{"formula": "gas-phase reaction La(OtBu)3 + H2O → La(OH)(OtBu)2 + tBuOH", "xc": "ωB97M-V//PBE0-D3(BJ)", "remark": "not checked against measurements; the saddle lies below the separated products; the reactants first form a complex; the barrier from the reactants' complex may be much higher", "enthalpy of activation, ΔH‡, at T = 298 K for a single step, with separated reactants as the zero of enthalpy [kJ mol⁻¹]": -65.4, "ΔG‡ (298 K, 1 bar), one step, relative to separated reactants [kJ mol⁻¹]": -21, "ΔG‡ (500 K, 1 bar), one step, relative to separated reactants [kJ mol⁻¹]": 10, "ΔG‡ (700 K, 1 bar), one step, relative to separated reactants [kJ mol⁻¹]": 41}
{"formula": "Mo(PF₃)₄/MoSi₂(101̄1) (hexagonal phase, Si termination)", "xc": "r2SCAN+rVV10//rev-vdW-DF2", "remark": "the same calculation in rev-vdW-DF2 missed its lab check", "E_form using solid Mo and HF, PH₃ and H₂ gases as references [eV]": -9.51}
{"formula": "an O vacancy near the interface of Hf0.5Zr0.5O2/SiO2 on Si(001)", "case": "0.1 Å into the amorphous Hf0.5Zr0.5O2 from interface 3, the second interface of SiO2 with Hf0.5Zr0.5O2, at a site bonded to 1 Si + 1 Zr", "xc": "HSE06", "remark": "one site in one model", "spin-only total magnetic moment of the supercell, charge state +1 [μ_B]": 1, "shortest interatomic distance across the vacant site, Si-Zr, for charge state q = +1 [Å]": 4.72, "largest atomic Hirshfeld spin population, on Si, charge state +1 [μ_B]": 0.62}
{"formula": "amorphous MoO₃ with 4.1 × 10¹⁴ OH/cm² (model of Mo native oxide)", "case": "inhibitor layer of (dimethylamino)trimethylsilane (bound by SiMe3(NMe2) + H* → SiC3H9* + C2H7N), A = 1.46 nm², θ = 0.7 molecules nm⁻²", "xc": "r2SCAN+rVV10", "remark": "one patch of a glass that a learned potential made", "HOMO level of the slab relative to vacuum [eV]": -7.75, "lowest unoccupied eigenvalue of the slab, aligned to the vacuum level [eV]": -5.48}
{"formula": "tetragonal (P42/nmc) Hf0.5Zr0.5O2 with Lu on 3.12% of the cation sites and Ta on 3.12% of the cation sites", "case": "stress-free, one quasi-random Hf15Zr15LuTaO64 cell", "xc": "LDA", "remark": "not checked against measurements", "shortest lattice parameter of the pseudocubic cell [Å]": 5.018, "intermediate axis length of the pseudocubic unit cell [Å]": 5.021, "longest pseudocubic axis [Å]": 5.110}
{"formula": "alpha-quartz silicon(IV) oxide", "case": "sulfur replacing oxygen (SO), chemical potentials referenced to the elemental phases", "xc": "rev-vdW-DF2 with HSE06 band edges", "remark": "not checked against measurements", "energy of defect formation with the Fermi level at the gap centre [eV]": 4.03, "lowest-formation-energy charge state at midgap [e]": 0.00}
{"formula": "gas-phase reaction ZrHCl3 → ZrCl3 + H", "xc": "a collision-limit estimate on ωB97M-V//PBE0-D3(BJ)", "remark": "not checked against measurements", "log10 of an upper bound on the high-pressure rate constant in s⁻¹ at 200 °C": -15.5, "log10 of an upper bound on the high-pressure rate constant in s⁻¹ at 300 °C": -9.9, "log10 of an upper bound on the high-pressure rate constant in s⁻¹ at 400 °C": -6.1}
{"formula": "an isolated pair of neutral Mn and Pb atoms", "case": "lowest electronic state found", "xc": "scalar-relativistic r2SCAN", "HOMO level at 1.4 Å separation [eV]": -4.20, "HOMO level at 1.5 Å separation [eV]": -4.31, "HOMO level at 1.6 Å separation [eV]": -4.29, "HOMO level at 1.8 Å separation [eV]": -4.34, "HOMO level at 2 Å separation [eV]": -4.59, "HOMO level at 2.2 Å separation [eV]": -4.79}
{"formula": "β-ZrF₄(100) bearing one additional ZrF₄ unit", "case": "reaction Zr(NH3)* + 4 F* → ZrF4(NH3)(g) at the added Zr atom (originally bonded to 6 F), 1.54 nm^2 surface supercell", "xc": "rev-vdW-DF2//r2SCAN+rVV10", "remark": "not checked against measurements", "ΔE_des of the etch product [eV]": 1.78}
{"formula": "hydroxylated (1̄11) surface of monoclinic ZrO₂ with 4.5 bridging OH groups per nm²", "case": "surface Zr atom (bonded to 6 O, and to N of the adsorbate; 1.2 Å below the adsorbate-free surface's top heavy atom) beside the adsorbed product of the step (O)2Zr(NMe2)2* + H2O → (O)2Zr(NMe2)(OH)* + HNMe2 (earlier: Zr(NMe2)4 binds at O-H and loses NMe2 as HNMe2, then the grafted group loses NMe2 as HNMe2 to another O-H), adsorbate coverage of 0.75 per nm²", "xc": "HSE06 ΔSCF on r2SCAN+rVV10 geometries", "remark": "its lab check passed, but had no case like this; the product may have lower forms; less sure for a transition metal in a compound", "Zr 3d5/2 core-level shift with respect to the substrate line [eV]": 0.00}
{"formula": "post-reactive complex for PtCl₂(CO)₂ + BH₃ → PtHCl(CO)₂ + BH₂Cl (ligand exchange, gas phase)", "case": "calculated as a singlet", "xc": "PW6B95-D3(BJ)//ωB97X-D3(BJ)", "remark": "not checked against measurements", "enthalpy relative to the separated reactants at 298 K [kJ mol⁻¹]": -109.6}
{"formula": "isolated In atom on a single MoS₂ layer", "xc": "r2SCAN+rVV10", "remark": "may depend on the cell and k-mesh", "nearest-neighbour distance to S at the preferred adsorption site [Å]": 2.86, "z_ad − z_top(clean) at the lowest-energy site [Å]": 2.18, "q_Bader at the most stable adsorption site [e]": 0.72, "unsigned Hirshfeld spin moment of the adatom in its ground-state adsorption site [μ_B]": 0.02}
{"formula": "the reaction NH2NH* → NHNH* + H* on Rh(211)", "xc": "RPBE//rev-vdW-DF2", "remark": "not checked against measurements", "reaction energy for separately adsorbed reactants and products [eV]": 0.01}
{"formula": "pristine Ru(0001)", "case": "reaction PhCOOH → C7H5O2* + H* (by O-H scission; PhCOOH = benzoic acid), at a gas pressure of 10 Pa, in a 1.01 nm² simulation cell", "xc": "transition-state theory on r2SCAN+rVV10", "remark": "this method missed its lab check on sticking probabilities", "log10 of the net rate per site in s⁻¹ at 150 °C, for this reaction in the absence of competing ones": 4.4, "log10 of the net rate per site in s⁻¹ at 250 °C, for this reaction in the absence of competing ones": 4.3, "log10 of the net rate per site in s⁻¹ at 350 °C, for this reaction in the absence of competing ones": 4.3, "log10 of the net rate per site in s⁻¹ at 450 °C, for this reaction in the absence of competing ones": 4.2}
{"formula": "gaseous ZnEt(tBu)⁻", "case": "doublet, anion of: (tert-butyl)(ethyl)zinc", "xc": "ωB97X-D3(BJ)", "remark": "the ion is at best metastable", "ZPVE [eV]": 4.973}
{"formula": "MoO(NH₂)(OH) on Mo/N-terminated β-Mo₂N(001)", "xc": "rev-vdW-DF2", "nearest-neighbour distance from adsorbate Mo to surface Mo [Å]": 2.61, "shortest N–Mo bond length between adsorbate and surface [Å]": 2.18, "shortest O–Mo bond length between adsorbate and surface [Å]": 2.04, "r(Mo–N) within the adsorbate [Å]": 2.15, "longest nitrogen-hydrogen bond length in the adsorbate [Å]": 1.03, "longest molybdenum-oxygen bond length in the adsorbate [Å]": 2.08}
{"formula": "gas-phase dissociative ionization e⁻ + CF3COMe → CF3C(O)CH2 + H⁺ + 2 e⁻", "case": "parent molecule: 1,1,1-trifluoroacetone", "xc": "r2SCAN-D4//ωB97X-D3(BJ)", "thermochemical reaction threshold ΔE(0 K) [eV]": 17.44}
{"formula": "vapor-phase Ru(CO)(PH₃) splitting into neutral Ru(CO) and PH₃ fragments", "xc": "CCSD(T)//ωB97X-D3(BJ)", "remark": "not checked against measurements; a ground state's spin is unsure", "bond cleavage energy at 0 K [eV]": 1.28}
{"formula": "gas-phase dissociative electron attachment e⁻ + EtCp → C7H8⁻ (SMILES CCC1=CC=C[C]1) + H", "case": "parent molecule: ethylcyclopentadienyl radical", "xc": "B2GP-PLYP-D3(BJ)//ωB97X-D3(BJ)", "remark": "not checked against measurements", "thermochemical reaction threshold ΔE(0 K) [eV]": 3.11}
{"formula": "the aqueous cleavage of the Si-H bond of Si(OH)F2-H by HF", "case": "3 further explicit waters, etchant at 1 mol/L, associative path", "xc": "PBE0-D3(BJ)/SMD//B3LYP-D4", "remark": "this method missed its lab check", "ΔG of the reactant complex vs. separated reactants (25 °C) [kJ mol⁻¹]": 15.2, "ΔG_TS1 referenced to the separate reactants (Si–F bond making and H transfer, T = 25 °C) [kJ mol⁻¹]": 31.5, "ΔG_IM relative to the sum of the isolated reactants (adduct intermediate, T = 25 °C) [kJ mol⁻¹]": 14.7, "G_rel of TS2 (Si-H scission, 2 H transfers, T = 25 °C, isolated reactants as zero) [kJ mol⁻¹]": 57.2, "product-complex free energy at 25 °C, referenced to the free reactants [kJ mol⁻¹]": -57.5}
{"formula": "[Ru(H₂O)₆]³⁺(aq) + C₆H₁₂NO₄⁻(aq) ⇌ [Ru(C₆H₁₂NO₄)(H₂O)₂]²⁺(aq) + 4 H₂O", "case": "ligand, in any protonation state: bicinate", "xc": "PBE0-D3(BJ)/SMD//B3LYP-D4 with no outer waters", "remark": "the same calculation in ωB97M-V/SMD missed its lab check; the method's mean absolute error on like measurements is 8.8 log units", "log10 of the complex formation constant at 25 °C": 33.0}
{"formula": "perovskite SrTiO3 with 1 Zn for Ti and 2 Ta for Ti in 4 formula units", "case": "lowest arrangement found, stress-free, space group P1, pseudocubic axes a ≤ b ≤ c, single domain at 0 K and fixed strain", "xc": "PBEsol", "remark": "the same calculation in r2SCAN+rVV10 missed its lab check; a very soft mode makes the permittivity uncertain along one axis; functionals disagree over twofold along one direction; functionals disagree on whether it's polar; the cell is polar, so this may be a frozen ferroelectric's response; omits the quantum motion that keeps real SrTiO3 non-polar", "directionally averaged static relative permittivity ε_r": 262, "total (electronic + ionic) dielectric constant along a": 340, "static dielectric constant along b": 168, "static k value in the c direction": 277}
{"formula": "amorphous In-Zn mixed oxide with a molar In-to-Zn ratio of 1:5", "case": "Zn atom (bonded to 4 O; to 5 O without the defect; 2.62 Å from the defect) at interstitial H (charge -1; as H on metal; nearest metals Zn at 1.7 Å, Zn at 1.9 Å, In at 2.5 Å, Zn at 2.6 Å and Zn at 2.7 Å)", "xc": "LAK on r2SCAN geometries", "remark": "such values missed their lab check; a learned potential made the glass; usually not the lowest form at this charge", "⁶⁷Zn C_Q [MHz]": -11.6}
{"formula": "Si(OEt)4 adsorbed on bare bixbyite In2O3(111)", "case": "molecular adsorbate, areal density 0.56 nm⁻²", "xc": "r2SCAN+rVV10", "shortest bond from adsorbate O to surface In [Å]": 2.22, "shortest bond from adsorbate Si to surface O [Å]": 1.77, "largest change in silicon-oxygen bond length on adsorption [Å]": 0.133, "largest change in carbon-oxygen bond length on adsorption [Å]": 0.015}
{"formula": "amorphous InGaZnO_x (In/Ga/Zn molar ratio 2/2/1)", "case": "In atom (bonded to 6 O; 3.57 Å from the defect) at interstitial H (charge -1; as H on metal; nearest metals Zn at 1.6 Å, In at 2.0 Å, In at 3.3 Å, Ga at 3.4 Å and In at 3.6 Å)", "xc": "HSE06 on r2SCAN geometries", "remark": "such values missed their lab check, which had only other elements; a learned potential made the glass; usually not the lowest form at this charge; includes a lasting rearrangement of the glass", "¹¹⁵In quadrupolar coupling constant C_Q [MHz]": 165}
{"formula": "InGaZnO₄ in the amorphous phase", "case": "O atom (bonded to 1 In and 2 Ga; 3.51 Å from the defect) at interstitial H (charge -1; as a hydroxyl; nearest metals Ga at 2.6 Å, Zn at 2.6 Å, Zn at 2.8 Å, In at 2.9 Å and In at 3.1 Å)", "xc": "HSE06 on r2SCAN geometries", "remark": "such values missed their lab check; a learned potential made the glass; metals trap two of the electrons, and in HSE06 such forms are almost never as stable as charge +1", "oxygen-17 quadrupolar coupling C_Q [MHz]": 4.76}
{"formula": "interstitial H near the interface of Si4O5N2 on Si(001)", "case": "1.9 Å into the amorphous Si4O5N2 from interface 2, bonded to 1 N at charge +1, bonded to 1 Si at charge -1", "xc": "HISS", "remark": "one site in one model; a metastable level in HSE06; its depth differs with its charge; the same calculation in HSE06 missed its lab check", "thermodynamic charge-state transition energy (0/-1) from the top of the silicon valence band [eV]": 1.12}
{"formula": "a free-standing (001) film of 6 cation layers cut from tetragonal (P42/nmc) HfO2", "case": "indexed on a 3.6 × 3.6 × 5.2 Å cell, at -1.5% biaxial strain, bare", "xc": "r2SCAN+rVV10", "remark": "not checked against measurements", "surface energy (mean of both faces, relative to the equally strained crystal) [J/m²]": 1.74, "formation energy from unstrained monoclinic (P21/c) bulk [meV per cation]": 605.5, "excess energy of the equally strained parent bulk over the zero-strain bulk monoclinic polymorph (P21/c) [meV per cation]": 158.0, "vacuum-level difference ΔE_vac between the two sides (absolute value) [eV]": 0.00}
{"formula": "MgO", "sg": "Fm-3m", "xc": "r2SCAN", "diagonal element of the isotropic on-site force-constant matrix of Mg [eV/Å²]": 12.3}
{"formula": "amorphous TiO₂ surface bearing 4.1 OH groups per nm²", "case": "MoO2Cl2 adsorbed on a full inhibitor layer of butanethiol (bound by BuSH + OH* → C4H9S* + H2O; 2.7 per nm²), simulation cell cross-section 1.46 nm²", "xc": "optB88-vdW//r2SCAN+rVV10", "remark": "not checked against measurements; one patch of a glass that a learned potential made", "E_ads of the molecule (negative = bound) [eV]": -1.32}
{"formula": "wurtzite GaN with 33.3% La on the cation sublattice", "case": "stress-free, Ga₃₂La₁₆N₄₈ SQS supercell, one configuration", "xc": "LDA", "remark": "not checked against measurements", "thickness-extensional coupling factor squared, k_t² [%]": 3.3}
{"formula": "CH₂C_ads → CH₂_ads + C_ads on Ni₂Si(100) (δ phase, Ni surface termination, Miller indices for b < a < c)", "xc": "optB88-vdW//rev-vdW-DF2", "remark": "the same calculation in rev-vdW-DF2 missed its lab check", "forward barrier E_a,fwd, referenced to the adsorbed reactant [eV]": 1.67}